First-principles data

- TS3, aqueous H2O2 oxidation of Ga-P in Ga(OH)2(H2O)-PH2 (GaP cluster model), 2 further explicit waters, etchant at 1 mol/L, multistep oxidation; at this point: P-O forms, Ga-P breaks, O-O breaks and H transfer: ωB97M-V/SMD//B3LYP-D4 (remark: probably too high, as this functional overestimates saddles with a long O-O bond) Ga-P Wiberg bond order (bond to the leaving group) 0.20, intrinsic atomic orbital charge on the central Ga 1.31 e, intrinsic atomic orbital charge on the leaving P 0.38 e